Computed values

crystal  space group  case  theory  remark  formation energy [eV]
Hf2CSn MAX phase  P63/mmc  neutral O interstitial, 32-atom cell, from the pure elements  SevenNet-0 (machine-learned potential)  -  -3.0
Sn3Si3N8  P-6  neutral N vacancy (next to 3 Sn), 28-atom cell, from the pure elements  LDA  doubtful: it includes the strain energy of another functional's geometry  2.2
In2GaAl2P5  Cm, monoclinic  neutral In-on-Al antisite defect (site 1 of 2), 30-atom supercell, elemental reference states  PBE+D3  doubtful: it includes the strain energy of another functional's geometry  0.7
Ag3As  P6_3cm, hexagonal  neutral As vacancy defect, 24-atom cell, Ag-rich growth conditions  LDA  doubtful: it includes the strain energy of another functional's geometry  1.1
La2PdCuSb4  P-4m2, tetragonal  neutral La-on-Pd antisite defect, 32-atom supercell, elemental reference states  PBEsol  -  1.4
Ga4TeSe3  P3m1, trigonal  neutral H interstitial, 32-atom supercell, elemental reference states  PBE+D3(BJ)  doubtful  1.2
HfTiN2  P-6m2, hexagonal  neutral B interstitial, 36-atom supercell, elemental reference states  PBEsol  -  4.4
pyrite-type SiP2  Pa-3  neutral P vacancy, 24-atom cell, P-rich  LDA  doubtful: it includes the strain energy of another functional's geometry  2.1
CdZn2Se3  P6_3mc, hexagonal  neutral Zn vacancy defect (site 1 of 2), 48-atom supercell, elemental reference states  PET-OMAD-S+D3(BJ) (machine-learned potential)  -  2.8
Be3Cu  C2/m, monoclinic  neutral Be vacancy defect (site 1 of 3), 24-atom cell, Cu-rich growth conditions  PET-OMat-S (machine-learned potential)  -  0.7
Ge2SiN4  Cc, monoclinic  neutral N vacancy defect (site 4 of 4), 28-atom supercell, elemental reference states  PBEsol  doubtful: the cell isn't fully relaxed  2.5
Ga2AlPSb2  P3m1  neutral Sb vacancy (next to 4 Ga), 24-atom cell, from the pure elements  PW91  doubtful: it includes the strain energy of another functional's geometry  2.3
SnSb2Te4  R-3m, rhombohedral  neutral Sn self-interstitial, 28-atom supercell, elemental reference states  LDA  doubtful: it includes the strain energy of another functional's geometry  1.4
TaFeSb  I-4m2, tetragonal  neutral Ta-on-Fe antisite defect, biaxially strained by -0.5% in the (001) plane (ordered-cell indices), supercell of 24 atoms, chemical potentials of the pure elements  PBEsol  -  5.6
1T-NbS2  -  neutral S vacancy defect, in-plane strain: +1% biaxial, plane: (0001), cell size: 27 atoms, μ_Nb at the Nb-rich limit  PBE  doubtful: it includes the strain energy of another functional's geometry  0.1
SnSiO4  Cmmm  neutral O vacancy (4-fold site), 24-atom cell, from the pure elements  PBE  -  2.9
KCo2In9  P6/mmm, hexagonal  neutral Co vacancy defect, 24-atom supercell, elemental reference states  r2SCAN  doubtful  0.4
LaOI  P4/nmm, tetragonal  neutral I vacancy defect, 24-atom supercell, elemental reference states  PET-OMat-S+D3(BJ) (machine-learned potential)  -  3.4
Mn2FeSi  Fm-3m, cubic  neutral Si vacancy defect, 32-atom supercell, elemental reference states  PBEsol  not the ground state  4.2
SnGe3Si2N8  R3m, rhombohedral  neutral N vacancy defect (next to 2 Ge and 2 Si), 28-atom supercell, elemental reference states  PBEsol  -  3.5
NbSiC2  P63mc  neutral Si-on-C antisite (next to 1 Nb and 3 Si), 32-atom cell, from the pure elements  LDA  -  1.6
Mo2S3Se  Pm, monoclinic  neutral S vacancy defect (site 1 of 3), 36-atom supercell, elemental reference states  rVV10  -  3.1
GeS  -  neutral S-on-Ge antisite in a sheet, 32-atom cell, S-rich  PBE  -  1.2
Hf2Ta3NbC6  Pm, monoclinic  neutral Hf vacancy defect (site 2 of 2), 24-atom supercell, elemental reference states  r2SCAN+SOC  doubtful: it includes the strain energy of another functional's geometry  6.2